{"compound": "Fe2 Mn1 Ni9", "space_group": "P4/mmm, No. 123", "system": "+1% biaxial strain parallel to (001), zero out-of-plane strain", "method": "WC", "N(E) within ~0.4 eV of EF [states/eV per atom]": 0.793, "spin polarisation in the vicinity of the Fermi level [%]": -37.23, "highest spin magnetic moment among all atomic sites [μ_B]": 3.331}
{"compound": "Hf3 N6 Nb2 Ti1", "space_group": "P-3m1, No. 164", "system": "+1.5% biaxial strain parallel to (0001), zero out-of-plane strain", "method": "PBEsol", "N(E) within ~0.4 eV of EF [states/eV per atom]": 0.372, "E_strained − E_unstrained [meV per atom]": 9.741, "half-trace of the in-plane stress tensor (compression negative) [GPa]": 9.610}
{"compound": "La3 N3 O4 Ta2", "space_group": "I-4m2, No. 119", "system": "-1.5% strain applied along the [110] axis", "method": "PBEsol", "N(E) within ~0.4 eV of EF [states/eV per atom]": 0.257, "E_strained − E_unstrained [meV per atom]": 1.959, "applied uniaxial stress (σ > 0 for tension) [GPa]": -2.937}
{"compound": "Co3 Ni1 Si8", "space_group": "R-3m, No. 166", "system": "+1% strain applied along the [11-20] axis", "method": "r²SCAN", "N(E) within ~0.4 eV of EF [states/eV per atom]": 0.257}
{"compound": "Al4 Co1 La1", "space_group": "Pmma, No. 51", "system": "-2.4% strain applied along the [001] axis", "method": "SCAN", "N(E) within ~0.4 eV of EF [states/eV per atom]": 0.254}
{"compound": "Re1 S2 Se2 W1", "space_group": "Pm, No. 6", "method": "LDA (VWN)", "N(E) within ~0.4 eV of EF [states/eV per atom]": 0.184}
{"compound": "Mo2 S8 Ta1 W1", "space_group": "P3m1, No. 156", "method": "r²SCAN", "remark": "doubtful", "N(E) within ~0.4 eV of EF [states/eV per atom]": 0.166}
{"compound": "Ge3 Nb1 O8", "space_group": "P-4m2, No. 115", "system": "constrained to the Hf3NbO8 lattice", "method": "PBEsol", "N(E) within ~0.4 eV of EF [states/eV per atom]": 0.148}
{"compound": "Hf3 N6 Nb1 Ti2", "space_group": "Amm2, No. 38", "system": "+1.5% strain applied along the [100] axis", "method": "PBEsol", "N(E) within ~0.4 eV of EF [states/eV per atom]": 0.377, "E_strained − E_unstrained [meV per atom]": 4.179, "applied uniaxial stress (σ > 0 for tension) [GPa]": 8.526}
{"compound": "Ta3AlC2 MAX phase", "system": "-2.4% equibiaxial strain in (10-10)", "method": "PBE", "N(E) within ~0.4 eV of EF [states/eV per atom]": 0.207, "E_strained − E_unstrained [meV per atom]": 23.48, "half-trace of the in-plane stress tensor (compression negative) [GPa]": -12.09}
{"compound": "Mo1 N6 W5", "space_group": "P-6m2, No. 187", "system": "+1.5% equibiaxial strain in (0001)", "method": "revPBE", "N(E) within ~0.4 eV of EF [states/eV per atom]": 0.562}
{"compound": "C8 Hf2 Ta3 V3", "space_group": "Pm, No. 6", "system": "+1% equibiaxial strain in (100)", "method": "PBEsol", "N(E) within ~0.4 eV of EF [states/eV per atom]": 0.463, "E_strained − E_unstrained [meV per atom]": 4.562, "half-trace of the in-plane stress tensor (compression negative) [GPa]": 6.583}
{"compound": "B4 Th1 V1", "space_group": "Cmmm, No. 65", "method": "r2SCAN+rVV10", "N(E) within ~0.4 eV of EF [states/eV per atom]": 0.247}
{"compound": "Cd2 Mn2 N1", "space_group": "Cmmm, No. 65", "method": "PBEsol", "N(E) within ~0.4 eV of EF [states/eV per atom]": 0.607, "highest spin magnetic moment among all atomic sites [μ_B]": 2.840}
{"compound": "S5 Se1 Sn4 Te2", "space_group": "Cm, No. 8", "method": "PBE", "remark": "doubtful: the average over energy may be far from the value at the Fermi level itself, and can even change the other way", "N(E) within ~0.4 eV of EF [states/eV per atom]": 0.182}
{"compound": "Co2 K1 Zn9", "space_group": "P6/mmm, No. 191", "system": "3 GPa", "method": "LAK", "remark": "doubtful: the cell's symmetry or starting geometry may have kept it from a lower structure", "N(E) within ~0.4 eV of EF [states/eV per atom]": 0.505}
{"compound": "N3 Nb1 Ta1 Zr1", "space_group": "Amm2, No. 38", "system": "+1.5% strain applied along the [100] axis", "method": "PBEsol", "N(E) within ~0.4 eV of EF [states/eV per atom]": 0.324, "E_strained − E_unstrained [meV per atom]": 3.859, "applied uniaxial stress (σ > 0 for tension) [GPa]": 7.974}
{"compound": "BaCaSi4", "space_group": "C2221", "method": "PBEsol", "N(E) within ~0.4 eV of EF [states/eV per atom]": 0.234}
{"compound": "Pt1 Sn2", "space_group": "P31m, No. 157", "method": "r²SCAN", "N(E) within ~0.4 eV of EF [states/eV per atom]": 0.444}
{"compound": "C5 Ti8", "space_group": "R-3m, No. 166", "system": "4 GPa", "method": "rSCAN", "N(E) within ~0.4 eV of EF [states/eV per atom]": 0.465}
{"compound": "IrCo2Cu2Al10", "space_group": "P4mm", "system": "+3% biaxial strain in the (001) plane", "method": "RPBE", "N(E) within ~0.4 eV of EF [states/eV per atom]": 0.448, "E_strained − E_unstrained [meV per atom]": 14.45, "half-trace of the in-plane stress tensor (compression negative) [GPa]": 4.766}
{"compound": "Cd1 Co1 O2", "space_group": "Pmmm, No. 47", "system": "constrained to the CdMnO2 lattice", "method": "PBEsol", "N(E) within ~0.4 eV of EF [states/eV per atom]": 0.838, "highest spin magnetic moment among all atomic sites [μ_B]": 2.488}
{"compound": "NiSi (nickel monosilicide)", "space_group": "Pnma, No. 62", "system": "constrained to the TiSi lattice", "method": "MS2", "N(E) within ~0.4 eV of EF [states/eV per atom]": 0.555}
{"compound": "Co3 Mo1 Nb3 Ru5", "space_group": "Pmm2, No. 25", "system": "+1% strain applied along the [001] axis", "method": "revTPSS", "N(E) within ~0.4 eV of EF [states/eV per atom]": 1.027, "E_strained − E_unstrained [meV per atom]": 0.880, "applied uniaxial stress (σ > 0 for tension) [GPa]": 2.183}
{"compound": "O6 Re1 W1", "space_group": "Cmmm, No. 65", "system": "constrained to the WMoO6 lattice", "method": "r²SCAN", "N(E) within ~0.4 eV of EF [states/eV per atom]": 0.212}
{"compound": "thiospinel CuIr2S4", "space_group": "Fd-3m, No. 227", "system": "-4.5% equibiaxial strain in (001)", "method": "PBEsol", "remark": "doubtful", "N(E) within ~0.4 eV of EF [states/eV per atom]": 0.479}
{"compound": "Nb3 O8 W1", "space_group": "C2/m, No. 12", "system": "+0.75% strain applied along the [010] axis", "method": "PBEsol", "remark": "doubtful: the average over energy may be far from the value at the Fermi level itself, and can even change the other way", "N(E) within ~0.4 eV of EF [states/eV per atom]": 0.457}
{"compound": "W2MoReSe8", "space_group": "Pmm2", "method": "r2SCAN+rVV10", "N(E) within ~0.4 eV of EF [states/eV per atom]": 0.221}
{"compound": "CoPdSi4", "space_group": "R-3m", "method": "PBE", "N(E) within ~0.4 eV of EF [states/eV per atom]": 0.252}
{"compound": "B3 Co4", "space_group": "C2/c, No. 15", "method": "PBEsol", "N(E) within ~0.4 eV of EF [states/eV per atom]": 0.957}
{"compound": "gamma-pentaniobium trisilicide", "method": "PBE", "remark": "doubtful: the average over energy may be far from the value at the Fermi level itself, and can even change the other way", "N(E) within ~0.4 eV of EF [states/eV per atom]": 0.702}
{"compound": "Nb1 O4 W1", "space_group": "P21/c, No. 14", "system": "6 GPa", "method": "PBEsol", "N(E) within ~0.4 eV of EF [states/eV per atom]": 0.899}